Computed values

magnesium yttrium zinc silicide Mg3Y3ZnSi2 (space group P-62m) | DFT (LDA) | D(E) averaged from about 0.2 eV below to about 0.2 eV above E_F 0.486 states/eV per atom
Co2AuAl4 (space group Imm2) | HSE03 | D(E) averaged from about 0.2 eV below to about 0.2 eV above E_F 0.317 states/eV per atom